{"compound": "GeF4 (germanium tetrafluoride)", "space_group": "I4/mmm", "system": "temperature: 300", "method": "Boltzmann equation in r²SCAN+rVV10", "mean lattice thermal conductivity in r2SCAN (with dispersion forces for layers and chains) at 300 K [W/(m K)]": 5.00, "lattice thermal conductivity in its worst direction at 300 K by the Boltzmann equation in r2SCAN [W/(m K)]": 1.50, "ratio of the best direction's lattice thermal conductivity to the worst's at 300 K by the Boltzmann equation in r2SCAN": 4.47, "mean width of the phonons, as a share of their frequency, at 300 K by the Boltzmann equation in r2SCAN [%]": 6.00, "share of the lattice thermal conductivity that is tunnelling between modes at 300 K by the Boltzmann equation in r2SCAN [%]": 10.28}